Calculated properties

| Formula | Symmetry | Case | Theory | Remark | Result |
|---|---|---|---|---|---|
| Cu2PdSn2 (11-20) | P-6m2 | film thickness 8.8 Å | optB88-vdW | doubtful | electronic DOS in a window of about ±0.2 eV centered on the Fermi energy 0.491 states/eV per atom |
| MgNi2Al | Fm-3m | (110) surface, 4.1 Å film | mBEEF | - | electronic DOS in a window of about ±0.2 eV centered on the Fermi energy 0.596 states/eV per atom |
| Ag3ScZn2 (10-10) | P6_3/mmc | film thickness 7.7 Å | DFT-r2SCAN | - | electronic DOS in a window of about ±0.2 eV centered on the Fermi energy 0.536 states/eV per atom |
| Cu2GaNi3 (100) | Cmmm | film thickness 7.3 Å | DFT (LDA) | - | electronic DOS in a window of about ±0.2 eV centered on the Fermi energy 0.747 states/eV per atom |
| NiRu3 (11-20) | P-6m2 | film thickness 5.3 Å | DFT-PBEsol | - | electronic DOS in a window of about ±0.2 eV centered on the Fermi energy 1.559 states/eV per atom; spin polarization near E_F -4.59 %; largest single-site spin moment (m_max) 0.421 μ_B |
| PdSi2Ti2 | P4/mbm | - | optB88-vdW | - | electronic DOS in a window of about ±0.2 eV centered on the Fermi energy 0.552 states/eV per atom |
| HfRuNiSi2 | I-4m2 | (100) surface, 3.8 Å film | r2SCAN+rVV10 | - | electronic DOS in a window of about ±0.2 eV centered on the Fermi energy 0.425 states/eV per atom |
| MnS6V2 | C2/m | 2D slab, 2L | rVV10 | doubtful | electronic DOS in a window of about ±0.2 eV centered on the Fermi energy 0.388 states/eV per atom; spin polarization near E_F -45.07 %; largest single-site spin moment (m_max) 1.845 μ_B |